Simulation summary

Calculations on cubic tungsten silicide WSi (P2$_1$3) with r2SCAN yield a shear modulus of 143 GPa, a Young's modulus of 359 GPa, a Poisson ratio of 0.26, a density of 12.3 g/cm³, a hydrostatic bulk modulus of 249 GPa and a universal anisotropy index of 0.00. Calculations on Ba6PtS5 (C2/m) with r2SCAN+rVV10 yield a hole mass (along [10−1]) of 1.0 m_e, a hole mass (along [101]) of 3.9 m_e and a hole mass (along b) of 4.3 m_e.